Calculated properties

| Compound | Symmetry | System | Functional | Remark | Result |
|---|---|---|---|---|---|
| CsKLuInCl6 | R3 | - | DFT (PBEsol) | - | calculated smallest direct gap 3.383 eV |
| Co2HfSi2 | I4/mmm | -2% biaxial strain in the (110) plane | DFT (PBEsol) | - | lowest optical phonon at the zone centre (negative if imaginary) 138.8 cm⁻¹ |
| Al5PAs2Sb2 | Imm2 | - | DFT (PBEsol) | - | formation energy -0.3 eV per atom |
| LiTaOsGe | F-43m | - | DFT (PBEsol) | - | lowest optical phonon at the zone centre (negative if imaginary) 174.0 cm⁻¹; mean electronic relative permittivity 21.34; mean lattice thermal conductivity at 300 K 24.91 W/(m K); mean lattice thermal conductivity at 300 K with a single isotope of each element 26.37 W/(m K); long-wavelength refractive index (mean over directions) 4.619; birefringence (extraordinary less ordinary index) 0.000 |
| Ga3BP4 | R3m | - | GFN1-xTB (tight binding) | - | bulk modulus 83 GPa |
| LiBTiO4 | I-4 | - | DFT (PBEsol) | - | elastic constant C33 110.8 GPa; elastic constant C44 41.88 GPa; Poisson's ratio (Hill average) 0.261; longitudinal speed of sound in a polycrystal 6.567 km/s; transverse speed of sound in a polycrystal 3.737 km/s; elastic Debye temperature 559.5 K |
| Sr2AlAsO6 | Fm-3m | -1% [111] uniaxial strain | r2SCAN meta-GGA | - | lowest optical phonon at the zone centre (negative if imaginary) 124.2 cm⁻¹; mean electronic relative permittivity 3.780; long-wavelength refractive index (mean over directions) 1.944; birefringence (extraordinary less ordinary index) -0.004 |
| In4BiSb3 | P-43m | uniaxial [001] strain of +2.4%, laterally clamped | vdW-DF2 | - | lowest optical phonon at the zone centre (negative if imaginary) 29.78 cm⁻¹ |
| AgPt3 | Pmmm | - | DFT (PBEsol) | - | resistivity at 300 K 13 μΩ cm |
| LiScNiSi | F-43m | - | rev-vdW-DF2 | - | formation energy -0.7 eV per atom |
| KScSe2 | P-3m1 | - | r2SCAN meta-GGA | - | calculated smallest direct gap 2.187 eV |
| BaSrMg | F-43m | - | PET-MAD-S 1.6 (machine-learned potential) | - | longitudinal speed of sound in a polycrystal 2.663 km/s; transverse speed of sound in a polycrystal 1.591 km/s; elastic Debye temperature 139.1 K |
| ZrAl | Cmcm | at the lattice parameters of ZrSi | HSE06 hybrid DFT | - | density of states within about 0.2 eV of the Fermi level 0.517 states/eV per atom |
| NaLi2Zr3Rh3Sn3 | Imm2 | - | DFT (PBEsol) | - | shear modulus (Hill average) 68.31 GPa; Young's modulus (Hill average) 174.6 GPa; highest zone-centre vibration of the computed cell 396.5 cm⁻¹; energy of mixing from LiZrRhSn and NaZrRhSn in the F-43m structure 4.996 meV/atom; Poisson's ratio (Hill average) 0.278; longitudinal speed of sound in a polycrystal 5.261 km/s |
| AuIrO2 | P63/mmc | - | SevenNet-l3i5 (machine-learned potential) | without LO-TO splitting | highest zone-center phonon frequency 604 cm⁻¹ |
| Ba2AgP | R-3m | - | HSE06 hybrid DFT | - | volume 40 Å³ per atom |
| Mg4Si3GeN8 | P1 | +2.4% [010] uniaxial strain | r2SCAN meta-GGA | - | lowest optical phonon at the zone centre (negative if imaginary) 192.8 cm⁻¹; mean electronic relative permittivity 4.224; long-wavelength refractive index (mean over directions) 2.055 |
| VTaNbC3 | P-3m1 | - | HSE06 hybrid DFT | - | calculated band gap 0.0 eV |
| HfNb2Pt | P42/mmc | - | r2SCAN meta-GGA | - | resistivity at 300 K 43 μΩ cm |
| GeC | Imm2 | - | DFT (PBEsol) | - | volume 12 Å³ per atom |
| GeSi7 | Cm | -1.6% biaxial strain in the (001) plane | GFN1-xTB (tight binding) | - | calculated smallest direct gap 0.754 eV |
| HfTa2Nb3C6 | P4mm | - | r2SCAN meta-GGA | - | calculated band gap 0.0 eV |
| Sc4AsSe3 | Cmmm | +2% biaxial strain in the (001) plane | DFT (PBEsol) | - | density of states within about 0.2 eV of the Fermi level 0.470 states/eV per atom; energy relative to the unstrained cell 7.530 meV/atom; mean in-plane stress, positive in tension 3.025 GPa |
| SrSc2HfO6 | R-3 | - | DFT (PBEsol) | - | static dielectric constant 15 |